yttrium oxybromide (YOBr) [P4/nmm] by GW (G0W0@r²SCAN) -> calculated E_gap 6.7 eV